DFT results

| crystal | symmetry | theory | excess enthalpy over a mechanical mixture of P4/mmm MgHf₂N₃I and P4/mmm ZnHf₂N₃I [meV/atom] |
|---|---|---|---|
| Hf4 I2 Mg1 N6 Zn1 | I4/mmm | DFT-r2SCAN | -0.289 |